{"compound": "gaseous Mo(Me-amd)", "system": "name: (N,N'-dimethylacetamidinato)molybdenum", "method": "B2GP-PLYP-D3(BJ)//ωB97X-D3(BJ)", "remark": "the quartet is spin-contaminated, so the true gap may differ much", "electronic energy of the quartet relative to the sextet [eV]": 0.38}
{"compound": "SiMe4 adsorbed on fluorinated monoclinic ZrO2(-111), with 18.0 F per nm²", "system": "coverage 0.75 per nm², intact", "method": "r²SCAN+rVV10", "remark": "the surface is metastable, as it has a lower form", "surface distortion energy [eV]": 0.06, "adsorbate distortion energy [eV]": 0.03, "adsorbate-slab interaction energy, excluding deformation energies [eV]": -0.52, "nonlocal correlation contribution to the adsorption energy (dispersion) [eV]": -0.33}